Simulation summary

A lithium–nitrogen defect pair (Li$_\text{Mg}$–N$_\text{O}$) in cubic MgO [Fm-3m] (charge 0, spin 1, about C2v symmetry, nucleus: Mg with 5 O at 2.00 to 2.09 Å and 1 N at 2.25 Å, 2.25 Å from the atom with the most spin) was studied in hybrid DFT (HSE06), where its quadrupole coupling eQVzz/h of ²⁵Mg equals 4.22 MHz, its field-gradient asymmetry η equals 0.02, its net spin on the atom (in its Voronoi cell) equals 0.025 electrons, its net p spin on the atom (in its PAW sphere) equals 0.004 electrons and its net d spin on the atom (in its PAW sphere) equals 0.004 electrons.